DFT results

With r2SCAN+rVV10, for its lowest face, we obtain for KO$_6$Y$_6$ (space group I4/mmm, No. 139) a surface energy of 0.39 J/m² and a work function of 1.52 eV.
With r2SCAN, for its lowest face, we obtain for O$_{52}$Ru$_{16}$Sr$_9$ (space group P$\bar{1}$, No. 2) a surface energy of 0.34 J/m² and an ionisation energy of the face of 4.82 eV.
Calculations on B$_8$Na$_2$Ta$_3$ (space group R$\bar{3}$m, No. 166) with r2SCAN, for its lowest face yield a surface energy of 0.49 J/m² and a work function of 3.67 eV.
With r2SCAN+U, for its lowest face, we obtain for CaNiO$_3$ (space group Pnma, No. 62) a surface energy of 0.66 J/m² and an ionisation energy of the face of 5.44 eV.